Simulation summary

orthorhombic Y4PtGa3 [Imm2, no. 44] was studied in optB88-vdW, where its density of states within about 0.2 eV of the Fermi level equals 0.742 states/eV per atom.
Within vdW-DF-C09, hexagonal Zr3Cu4SiGe [P-6, no. 174] is found to have a density of states within about 0.2 eV of the Fermi level of 0.371 states/eV per atom.
Within r2SCAN+rVV10, tetragonal Cd4HgSeTe4 [I4mm, no. 107] (on the lattice of Pb4HgSeTe4) (remark: doubtful: a control may not isolate what it is meant to, or may not be quite as described) is found to have a density of states within about 0.2 eV of the Fermi level of 0.522 states/eV per atom.
tetragonal Mg4ZrAg5 [P4/mmm, no. 123] (-0.5% biaxial strain in the (110) plane) was studied in r2SCAN, where its density of states within about 0.2 eV of the Fermi level equals 0.458 states/eV per atom, its energy relative to the unstrained cell equals 0.500 meV/atom and its mean in-plane stress, positive in tension equals -0.753 GPa.